Calculations on the aqueous cleavage of the Zn-O bond of Zn(OH)(H2O)2-OZn(OH)(H2O)2 (a cluster model of an oxide of In, Ga, Zn or Sn, such as IGZO or ITO) by two HF (pathway with the new ligand coordinating to the metal first, 3 additional explicit waters, preformed etchant complex at 1 mol/L) with PBE0-D3(BJ)/SMD//B3LYP-D4 (remark: this method missed its lab check; includes the metal's uptake of water; the metal may hold too few waters; forms with a further bridge, which can be much lower, were left out) yield a ΔG(separated reactants → Int3, 25 °C) with the bond unbroken and a new metal-bound group other than H₂O of -25.3 kJ mol⁻¹ and a G(product complex) − G(separated reactants) at 25 °C of -54.4 kJ mol⁻¹.

Calculations on the hafnium silicate model compound SiF3-OHf(OH)3 undergoing Si–O cleavage by HF2⁻ in aqueous medium (with 3 extra explicit water molecules and 1 M etchant, via an associative route) with ωB97M-V/C-PCM//B3LYP-D4 (remark: this method missed its lab check; includes the metal's uptake of water; the metal may hold too few waters; forms with a further bridge, which can be much lower, were left out) yield a G_rel of the 3rd intermediate (adduct, T = 25 °C, zero at isolated reactants) of -113.9 kJ mol⁻¹, a Gibbs free energy of the fourth transition state (Si-O bond cleavage) relative to the separated reactants at 25 °C of -64.2 kJ mol⁻¹ and a G(product complex) − G(separated reactants) at 25 °C of -100.7 kJ mol⁻¹.

With LC-ωPBE-D3(BJ)/SMD//B3LYP-D4, we obtain for the aqueous cleavage of the Si-N bond of Si(NH2)2(OH)-NHSiH3 (a cluster model of silicon nitride) by HF (4 further explicit waters, etchant at 1 mol/L, associative path) (remark: this method missed its lab check) a G_rel of the 3rd intermediate (adduct, T = 25 °C, zero at isolated reactants) of -10.4 kJ mol⁻¹, a Gibbs free energy of the fourth transition state (Si-N bond cleavage) relative to the separated reactants at 25 °C of 0.8 kJ mol⁻¹ and a G(product complex) − G(separated reactants) at 25 °C of -65.4 kJ mol⁻¹.

With PBE0-D3(BJ)/SMD//B3LYP-D4, we obtain for OH⁻ attack on the Si-B bond of the SiF3-BH3⁻ cluster, a model of B-doped Si, in water (with 3 extra explicit water molecules and 1 M etchant, via an associative route) (remark: this method missed its lab check; continuum solvation is poor at so high a charge) a G_rel of the 3rd intermediate (adduct, T = 25 °C, zero at isolated reactants) of 12.0 kJ mol⁻¹ and a G(product complex) − G(separated reactants) at 25 °C of -92.4 kJ mol⁻¹.

Calculations on H2F3⁻-induced Si–O scission of Si(NH2)(OH)2-OSiH3 (SiON cluster model) in water (with 3 extra explicit water molecules and 1 M etchant, via an associative route) with r2SCAN-D4/SMD//B3LYP-D4 (remark: this method missed its lab check) yield a G_rel of the 3rd intermediate (adduct, T = 25 °C, zero at isolated reactants) of -34.2 kJ mol⁻¹, a Gibbs free energy of the fourth transition state (Si-O bond cleavage) relative to the separated reactants at 25 °C of -14.1 kJ mol⁻¹ and a G(product complex) − G(separated reactants) at 25 °C of -51.2 kJ mol⁻¹.

Calculations on Si–N bond cleavage in SiF3-NHSiH3 (silicon nitride cluster model) via acid hydrolysis with aqueous H3O⁺ (with 6 extra explicit water molecules and 1 M etchant, via an associative route) with LC-ωPBE-D3(BJ)/SMD//B3LYP-D4 (remark: this method missed its lab check) yield a G_rel of the 3rd intermediate (adduct, T = 25 °C, zero at isolated reactants) of -7.6 kJ mol⁻¹ and a G(product complex) − G(separated reactants) at 25 °C of -38.3 kJ mol⁻¹.

Calculations on the aqueous cleavage of the Si-O bond of SiF3-OAl(OH)3⁻ (a cluster model of a silicate of Al) by water (in neat water with 3 additional explicit waters, associative route) with LC-ωPBE-D3(BJ)/SMD//B3LYP-D4 (remark: this method missed its lab check; includes the metal's uptake of water; the metal may hold too few waters; forms with a further bridge, which can be much lower, were left out) yield a G_rel of the 3rd intermediate (adduct, T = 25 °C, zero at isolated reactants) of 8.7 kJ mol⁻¹, a relative Gibbs energy of TS4 (Si-O bond forming, 25 °C, separated reactants = 0) of 32.5 kJ mol⁻¹, a free energy of the adduct INT4 relative to the isolated reactants at 25 °C of 23.1 kJ mol⁻¹, a G_rel of the 5th intermediate (adduct, T = 25 °C, referenced to separated reactants) of 30.9 kJ mol⁻¹, a free energy of the sixth transition state (Si-O bond breaking) relative to the isolated reactants at 25 °C of 49.7 kJ mol⁻¹ and a G(product complex) − G(separated reactants) at 25 °C of 13.6 kJ mol⁻¹.

With PBE0-D3(BJ)/SMD//B3LYP-D4, we obtain for the aqueous cleavage of the Ge-O bond of Ge(OH)3-OGe(OH)3 (a cluster model of GeO2) by acid hydrolysis with H3O⁺ (6 further explicit waters, etchant at 1 mol/L, associative path) (remark: this method missed its lab check; probably too high, as the hydronium must stay beside the bond) a G_rel of the 3rd intermediate (adduct, T = 25 °C, zero at isolated reactants) of 38.9 kJ mol⁻¹, a Gibbs free energy of the fourth transition state (Ge-O bond cleavage) relative to the separated reactants at 25 °C of 41.9 kJ mol⁻¹ and a G(product complex) − G(separated reactants) at 25 °C of 9.6 kJ mol⁻¹.

Calculations on F⁻-induced Si–N bond scission in the SiCN model cluster SiF3-NHSi(CH3)3 in water (with 3 extra explicit water molecules and 1 M etchant, via an associative route) with PBE0-D3(BJ)/SMD//B3LYP-D4 (remark: this method missed its lab check) yield a G_rel of the 3rd intermediate (adduct, T = 25 °C, zero at isolated reactants) of -35.6 kJ mol⁻¹, a Gibbs free energy of the fourth transition state (Si-N bond cleavage) relative to the separated reactants at 25 °C of -9.5 kJ mol⁻¹ and a G(product complex) − G(separated reactants) at 25 °C of -36.8 kJ mol⁻¹.

With PBE0-D3(BJ)/SMD//B3LYP-D4, we obtain for Al-P bond oxidation in an aqueous medium with H2O2 as the oxidizing agent (AlP represented by an AlCl2(H2O)-PH2 cluster) (stepwise oxidation mechanism, 3 additional explicit waters, etchant concentration 1 mol/L) (remark: this method missed its lab check; includes the metal's uptake of water; the metal may hold too few waters) a ΔG(separated reactants → Int3, 25 °C) with the bond unbroken and a new metal-bound group other than H₂O of -44.2 kJ mol⁻¹, a Gibbs energy of the fourth transition state relative to the separated reactants (P-O forms, Al-P breaks, O-O breaks and 2 H transfers, 25 °C) of 15.6 kJ/mol and a G(product complex) − G(separated reactants) at 25 °C of -420.5 kJ mol⁻¹.

Calculations on aqueous Si–N hydrolysis of the Si(NH2)2(OH)-NHSiH3 cluster model of SiN_x with water as the attacking species (in neat water with 4 additional explicit waters, associative route) with LC-ωPBE-D3(BJ)/SMD//B3LYP-D4 (remark: this method missed its lab check) yield a G_rel of the 3rd intermediate (adduct, T = 25 °C, zero at isolated reactants) of 25.1 kJ mol⁻¹, a free energy of the adduct INT4 relative to the isolated reactants at 25 °C of 14.2 kJ mol⁻¹, a Gibbs free energy of the fifth transition state (Si–N bond cleavage) relative to the separated reactants at 25 °C of 23.5 kJ mol⁻¹ and a G(product complex) − G(separated reactants) at 25 °C of -45.2 kJ mol⁻¹.

With LC-ωPBE-D3(BJ)/SMD//B3LYP-D4, we obtain for Zr-O bond scission by aqueous HF2⁻ in Zr(OSiH3)2(OH)-OSiH3 (a model cluster for Zr silicate) (explicit solvation by 3 further H2O, 1 mol dm⁻³ etchant, mechanism in which the metal first coordinates the new ligand) (remark: this method missed its lab check; includes the metal's uptake of water; the metal may hold too few waters; forms with a further bridge, which can be much lower, were left out) a ΔG(separated reactants → Int3, 25 °C) with the bond unbroken and a new metal-bound group other than H₂O of -69.6 kJ mol⁻¹, a Gibbs free energy of the fourth transition state (Zr-O bond cleavage) relative to the separated reactants at 25 °C of -36.4 kJ mol⁻¹ and a G(product complex) − G(separated reactants) at 25 °C of -67.1 kJ mol⁻¹.

With r2SCAN-D4/SMD//B3LYP-D4, we obtain for the attack of HF(aq) that breaks the Si–N bond of SiF3-NHSi(NH2)3 (a cluster representing silicon nitride) (with 3 extra explicit water molecules and 1 M etchant, via an associative route) (remark: this method missed its lab check) a G_rel of the 3rd intermediate (adduct, T = 25 °C, zero at isolated reactants) of -70.6 kJ mol⁻¹, a Gibbs free energy of the fourth transition state (Si-N bond cleavage) relative to the separated reactants at 25 °C of -60.6 kJ mol⁻¹ and a G(product complex) − G(separated reactants) at 25 °C of -74.4 kJ mol⁻¹.